DFT results

reactant complex of the oxidative addition Rh(Me-amd)(CO)₂ + HF → RhH(Me-amd)F(CO)₂ in the gas phase, singlet; Me-amd: N,N'-dimethylacetamidinate
functional: ωB97X-D3(BJ)
F-H distance (bond that the reaction breaks): 0.96 Å
F-H Mayer bond order (bond that the reaction breaks): 0.90
Rh-F distance (bond that the reaction forms): 3.56 Å
Rh-F Mayer bond order (bond that the reaction forms): 0.03
Rh-H distance (bond that the reaction forms): 2.79 Å
Rh-H Mayer bond order (bond that the reaction forms): 0.00